| compound | symmetry | case | functional | remark | result |
|---|---|---|---|---|---|
| K2CdSnS4 | C2 | - | SevenNet-l3i5 (machine-learned potential) | - | formation enthalpy -0.87 eV/atom |
| Ti<sub>3</sub>Al<sub>2</sub> | #166 | - | HSE03 | - | net spin moment 0.31 μB per atom |
| AgCu<sub>2</sub>Al | #119 | - | PBEsol | - | lowest q = 0 optical phonon frequency ν<sub>opt</sub> (minus sign if imaginary) 96.53 cm^-1 |
| HfAu2Al | P63/mmc | - | HSEsol | - | mean atomic volume 17.8 A^3/atom |
| Cu<sub>3</sub>Zn | #187 | - | r2SCAN | - | ρλ figure of merit for basal-plane transport 7.424 10⁻¹⁶ Ω m²; ρλ along the c-axis 7.463 10⁻¹⁶ Ω m² |
| ordered Ge<sub>0.25</sub>Sn<sub>0.75</sub> | #122 | - | MACE-MPA-0 (machine-learned potential) | without LO-TO splitting | highest optical phonon frequency at Γ 178 cm^-1 |
| CaGaAlSe<sub>2</sub>S<sub>2</sub> | #4 | - | HSE06 | doubtful | electron effective mass m* 0.48 m_0 |
| cadmium hafnate (CdHfO<sub>3</sub>) | #148 | - | r2SCAN | without LO-TO splitting | highest optical phonon frequency at Γ 655 cm^-1 |
| Zn<sub>6</sub>SSe<sub>5</sub> | #156 | - | Stillinger-Weber (force field) | without LO-TO splitting | highest optical phonon frequency at Γ 438 cm^-1 |
| ordered AlSb<sub>0.75</sub>As<sub>0.25</sub> | #166 | under an applied pressure of 3 GPa | AM05 | - | density of states within about 0.2 eV of the Fermi energy 0.390 states/eV per atom |
| CaPdF<sub>5</sub> | #15 | - | SevenNet-0 (machine-learned potential) | - | formation enthalpy -2.36 eV/atom |
| Sn<sub>7</sub>C | #215 | applied [001]–[110] shear of +1.5% | HSEsol | - | computed band gap 0.00 eV |